Calculated properties

r2SCAN+rVV10 gives tetragonal ZnAl₂TaS₆ (space group No. 109) an enthalpy of formation of -1.13 eV/atom.

DFT-r2SCAN gives double perovskite La₂NiRuO₆ a shear modulus μ of 53 GPa and a Young's modulus of 143 GPa.